[PET-OMat-S (machine-learned potential)] MnPt2Co3 (space group P4/mmm): atomic volume = 12.8 Å^3/atom
[DFT (PBEsol)] GeSi2O6 (space group C222): atomic volume = 14.7 Å^3/atom
[SevenNet-l3i5 (machine-learned potential)] GaY3C (space group Pm-3m): atomic volume = 23.1 Å^3/atom
[GFN1-xTB (tight binding)] BiGa3N4 (space group Pm): atomic volume = 14.4 Å^3/atom
[DFT (PBE)] Si2GeSn (space group P3m1), +0.8% uniaxial strain along [11-20]: atomic volume = 25.1 Å^3/atom
[DFT-LDA] Hf2ZrTiO8 (space group Pmm2): atomic volume = 10.3 Å^3/atom
[CHGNet 0.3.0 (machine-learned potential)] SrCaVO4 (space group I4mm): atomic volume = 13.1 Å^3/atom
[DFT-LDA] GeSi4C5 (space group I-4), -3% uniaxial strain along [110]: atomic volume = 10.2 Å^3/atom
[GFN1-xTB (tight binding)] Sn5Ge11 (space group Pmm2), -1.5% biaxial strain in the (010) plane: atomic volume = 26.2 Å^3/atom
[PET-OMat-S (machine-learned potential)] Nb2TaZrN4 (space group R-3m), at 8 GPa: atomic volume = 11.0 Å^3/atom
[PET-OMat-S (machine-learned potential)] CaZrPt4 (space group F-43m): atomic volume = 18.2 Å^3/atom
[DFT (PBEsol)] Nb3Mo3PtAl (space group Pmm2), -1.5% biaxial strain in the (100) plane: atomic volume = 15.6 Å^3/atom
[SevenNet-0 (machine-learned potential)] CrMgCaO4 (space group Fmm2) (remark: not the ground state): atomic volume = 11.5 Å^3/atom
[rev-vdW-DF2] Ge2NBr (space group Pmn21): atomic volume = 19.3 Å^3/atom
[EAM (force field)] FePtPdNi (space group Cmmm), +1.5% biaxial strain in the (001) plane: atomic volume = 13.0 Å^3/atom
[SCAN] Nb2LiKO6 (space group R3m), -0.8% biaxial strain in the (0001) plane: atomic volume = 15.0 Å^3/atom
[DFT (PBE)] Co7Fe (space group Pmm2): atomic volume = 10.9 Å^3/atom
[DFT (PBEsol)] stannite-type SnFeCu2Se4, +1.5% biaxial strain in the (001) plane: atomic volume = 22.4 Å^3/atom
[EAM (force field)] Co7Mo3W3 (space group R3m), +1% uniaxial strain along [0001]: atomic volume = 13.7 Å^3/atom
[DFT (PBE)] GeSi7C8 (space group P3m1): atomic volume = 10.7 Å^3/atom
[EAM (force field)] Co5Fe3 (space group Pmm2), +1.5% uniaxial strain along [001]: atomic volume = 11.3 Å^3/atom
[SevenNet-0 (machine-learned potential)] NbTaLi2O6 (space group R3): atomic volume = 11.0 Å^3/atom
[SevenNet-l3i5+D3(BJ) (machine-learned potential)] AlIn2P3 (space group P3m1): atomic volume = 23.6 Å^3/atom
[PBE+D3(BJ)] GeSnS3Se (space group P3m1), -1.5% biaxial strain in the (0001) plane: atomic volume = 21.2 Å^3/atom